Calculated properties

| Formula | Case | Functional | Remark | ²⁹Si a_iso [MHz] | Axial component b of the ²⁹Si hyperfine tensor (A∥ = a + 2b) [MHz] |
|---|---|---|---|---|---|
| silicon-I | B_Si-Fe_i pair, charge 0, spin 3/2, about C3v symmetry, nucleus: Si with 4 Si at 2.36 to 2.47 Å and 1 Fe at 2.41 Å, 2.41 Å from the atom with the most spin, mean of 3 alike | PBEsol on HSE06 geometries | the isotropic part lacks core polarization | -1.20 | -2.45 |